DFT-r2SCAN predicts that lanthanum substituting for titanium (LaTi) in cubic TiC (titanium carbide) (Fm-3m) has a Bader charge of La of 1.43 e, a magnetic moment of La of 0 μB, a relaxation volume of 18.0 Å³ and a shortest La-C distance of 2.34 Å.

DFT-r2SCAN gives lanthanum diffusion via vacancies in hexagonal ZrB2 (zirconium diboride) (P6/mmm) (substituting for Zr, as a complex with a vacant Zr site) a Bader charge of La (in the lowest state) of 1.26 e, a magnetic moment of La (in the lowest state) of 0 μB, a relaxation volume (in the lowest state) of 8.1 Å³, a shortest La-B distance (in the lowest state) of 2.59 Å and a shortest La-Zr distance (in the lowest state) of 3.10 Å.

DFT-r2SCAN gives Zr on La's site next to interstitial H in hexagonal La2O3 (P-3m1) (charge 0, on the O site with 4 La at 2.37 to 2.45 Å) a Bader charge of La (one atom 3.4 Å from the defect's centre) of 2.06 e, a Bader charge of O (one atom 3.5 Å from the defect's centre) of -1.42 e, a Bader charge of O (one atom 3.6 Å from the defect's centre) of -1.42 e, a Bader charge of La (one atom 4.3 Å from the defect's centre) of 2.08 e, a Bader charge of O (one atom 4.4 Å from the defect's centre) of -1.42 e and a Bader charge of La (one atom 4.4 Å from the defect's centre) of 2.09 e.

DFT-r2SCAN gives an extra La atom in amorphous W39Si23N38 (relaxed from the largest voids, mean over sites) (remark: a learned potential made the glass) a Bader charge of La (at the easiest hop's saddle) of 1.67 e, a Bader volume of La (at the easiest hop's saddle) of 19.2 Å³, a magnetic moment of La (at the easiest hop's saddle) of 0 μB and a distance from La to its nearest atom (at the easiest hop's saddle) of 2.34 Å.

DFT-r2SCAN gives an extra La atom in amorphous SnO2 (charge +3, mean over cells) (remark: a learned potential made the glass) a Bader charge of La (at the transition state of migration) of 2.10 e, a net spin moment (at the transition state of migration) of 0.0 μB, a distance from La to its nearest atom (at the transition state of migration) of 2.20 Å and a strain energy of the glass (at the transition state of migration) of 6.50 eV.

DFT-r2SCAN gives lanthanum at a substitutional site (LaMo) in cubic Mo (molybdenum) (Im-3m) a Bader charge of La of 0.43 e, a magnetic moment of La of 0 μB, a relaxation volume of 8.8 Å³ and a shortest La-Mo distance of 2.79 Å.

DFT-r2SCAN predicts that lanthanum diffusion via vacancies in hexagonal Re (rhenium) (P63/mmc) (substituting for Re, as a complex with a vacant Re site) has a Bader charge of La (at the transition state) of 0.88 e, a magnetic moment of La (at the transition state) of 0 μB, a relaxation volume (at the transition state) of 7.8 Å³ and a shortest La-Re distance (at the transition state) of 2.66 Å.

DFT-r2SCAN gives lanthanum diffusion via vacancies in tetragonal MoSi2 (molybdenum disilicide) (I4/mmm) (substituting for Si, as a complex with a vacant Si site) a Bader charge of La (at the transition state) of 0.81 e, a magnetic moment of La (at the transition state) of 0 μB, a relaxation volume (at the transition state) of 16.5 Å³, a shortest La-Mo distance (at the transition state) of 2.48 Å and a shortest La-Si distance (at the transition state) of 2.74 Å.